Computed values

tetragonal TmFe2Si2 [I4/mmm] by DFT (r2SCAN) => Curie point with 4f moments omitted 947 K, TMF (4f moments excluded) 1640 K, Weiss constant θ without 4f-electron moments 1640 K, bandwidth of spin-wave excitations 742 meV
double perovskite Sm2CoMnO6 by r²SCAN+U => Curie point with 4f moments omitted 173 K, TMF (4f moments excluded) 256 K, Weiss constant θ without 4f-electron moments 256 K, bandwidth of spin-wave excitations 92 meV, stiffness constant D in the magnon dispersion E = Dq² 93 meV Å², exchange stiffness coefficient 2.0 pJ/m
tetragonal SmFe2Ge2 [I4/mmm] by DFT (r2SCAN) => Curie point with 4f moments omitted 971 K, TMF (4f moments excluded) 1540 K, Weiss constant θ without 4f-electron moments 1540 K, bandwidth of spin-wave excitations 628 meV